Simulation summary

AlNb<sub>3</sub>C in Cmcm, neutral point defect V<sub>Nb</sub> (15-fold site), 30-atom simulation cell, with respect to the elemental phases | PET-OMAD-S (machine-learned potential) | formation energy E<sub>f</sub>: 3.68 eV
Cu<sub>7</sub>Ni<sub>3</sub> in C2/m | r2SCAN+rVV10 | average volume per atom: 10.9 Å³ per atom
TiZr<sub>3</sub>Te<sub>12</sub> in Cm | r2SCAN meta-GGA | DOS near E<sub>F</sub> (about ±0.4 eV): 0.283 states/eV per atom
Zr<sub>2</sub>SSe<sub>3</sub> in Pmn2<sub>1</sub>, 2D sheet, number of layers: 1 | HSE06+D3 | average nearest-neighbor distance: 2.620 Å | thickness between the outermost atoms: 3.172 Å | lattice constant a: 3.753 Å | cell length b: 6.496 Å